Simulation summary

Task: estimate the PBEsol on HSE06 geometries result for a Ga-vacancy complex in elemental silicon (charge 0, spin 1/2, about Cs symmetry, nucleus: Si with 4 Si at 2.36 Å, 3.83 Å from the atom with the most spin) (remark: the isotropic part lacks core polarization).
Answer: isotropic ²⁹Si hyperfine coupling a -21.3 MHz and axial ²⁹Si hyperfine coupling b (A∥ = a + 2b) -3.72 MHz